r2SCAN shifted to the HSE06 gap run on Tl2Zn(SO4)2·6H2O in P21/c finished: index of refraction at 589 nm for light polarized 51° from the c-axis = 1.65, nb(589 nm) = 1.66, RI at 589 nm (vibration direction 35° from a) = 1.67 [experiment: refractive index = 1.5895 (monoclinic, single crystal, at 656 nm, least principal value)]
r2SCAN+U shifted to the HSE06 gap run on Cr2P5O15 in P2/c finished: nb(589 nm) = 1.41, RI at 589 nm (vibration direction 24° from a) = 1.65, index of refraction at 589 nm for light polarized 41° from the c-axis = 1.67
r2SCAN shifted to the HSE06 gap + spin-orbit coupling run on Pb(AsF6)2 in P-4m2 finished: refractive index at 589 nm (E ⊥ c) = 1.49, nc(589 nm) = 1.50
r2SCAN shifted to the HSE06 gap run on Pb2PtO4 in Pbam, orthorhombic finished: real part of the refractive index for E ∥ a at 589 nm = 2.67, nb(589 nm) = 2.76, nc(589 nm) = 2.81
r2SCAN shifted to the HSE06 gap run on Li2SmSbSe4 in P2/m, monoclinic finished: RI at 589 nm (vibration direction 8° from a) = 3.38, nb(589 nm) = 3.70, 589 nm index of refraction with vibration direction nearly normal to (001) = 3.77
r2SCAN+rVV10 shifted to the HSE06 gap run on C8H12F6N4O6S2Zn in P-1, triclinic finished: index of refraction at 40° to the b-axis for a wavelength of 589 nm = 1.50, RI at 589 nm (vibration direction 24° from a) = 1.58, index of refraction at 50° to the b-axis for a wavelength of 589 nm = 1.61
r2SCAN+U shifted to the HSE06 gap run on CaBiCoO5 in P2_1/c, monoclinic finished: index of refraction at 589 nm approximately perpendicular to the bc-plane = 2.05, index of refraction at 589 nm for light polarized 3° from the c-axis = 2.21, nb(589 nm) = 2.32
r2SCAN shifted to the HSE06 gap run on Sr2Cu2NpS5 in C2/m, monoclinic finished: index of refraction at 589 nm approximately perpendicular to the bc-plane = 2.71, nb(589 nm) = 3.17, index of refraction at 589 nm for light polarized 5° from the c-axis = 3.62
r2SCAN+U shifted to the HSE06 gap run on V2O3 in C2/c finished: nb(589 nm) = 2.42, index of refraction at 589 nm for light polarized 19° from the c-axis = 2.77, RI at 589 nm (vibration direction 52° from a) = 3.21
r2SCAN+rVV10 shifted to the HSE06 gap run on CsKTl2Br4 in P2/m finished: index of refraction at 589 nm approximately perpendicular to the bc-plane = 1.92, nb(589 nm) = 1.93, index of refraction at 589 nm for light polarized 6° from the c-axis = 1.93
r2SCAN shifted to the HSE06 gap run on Al2S3 in Cc, monoclinic finished: RI at 589 nm (vibration direction 17° from a) = 2.20, nb(589 nm) = 2.21, index of refraction at 589 nm for light polarized 49° from the c-axis = 2.23
r2SCAN+rVV10 shifted to the HSE06 gap run on Ba3BiP in P2_1/c, monoclinic finished: index of refraction at 589 nm for light polarized 41° from the c-axis = 3.16, RI at 589 nm (vibration direction 30° from a) = 3.50, nb(589 nm) = 3.67